Calculated properties

compound & case & theory & remark & thermodynamically stable charge state for all Fermi levels in the Si$_{0.75}$Ge$_{0.25}$ gap [e] \\
\hline
P_Si substitutional defect near the interface of HfO$_2$/SiO$_2$-capped Si$_{0.75}$Ge$_{0.25}$(001) strained to Si & 7.3 Å into the Si0.75Ge0.25 from interface 1, the upper (001) face of Si0.75Ge0.25 against SiO2 & r2SCAN & one site in one model; shallow levels aren't counted & 1 \\
Si dangling bond (backed by two Si and one O) with added CH3 near the interface of SiO2 on Si0.75Ge0.25(001) strained to Si & 0.8 Å into the Si0.75Ge0.25 from interface 2 & HISS & one site in one model; shallow levels aren't counted; a lower structure may be missing; its depth differs with its charge & 0.00 \\